aqueous cleavage of the Ge-Cl bond of Ge(OH)3-Cl by H2O2 (keeping its O-O bond), 3 further explicit waters, etchant at 1 mol/L, associative path by r²SCAN-D4/SMD//B3LYP-D4 (remark: this method missed its lab check; the change with temperature is unreliable) -> log10 of the per-bond transition state theory rate in s⁻¹ at 80 °C in 1 M etchant 6.0
aqueous cleavage of the Si-O bond of Si(OSiH3)F2-OSiH3 (a cluster model of SiO2) by water (helped by acetic acid), 3 further explicit waters, etchant at 1 mol/L, associative path by PBE0-D3(BJ)/SMD//B3LYP-D4 (remark: this method missed its lab check; the change with temperature is unreliable) -> log10 of the per-bond transition state theory rate in s⁻¹ at 80 °C in 1 M etchant 3.8